DFT results

PBE run on Hf1 Nb1 O8 Zr2 (I-4), uniaxial [001] strain of -1% finished: strain energy = 1.039 meV/atom, tension-positive uniaxial stress = -2.519 GPa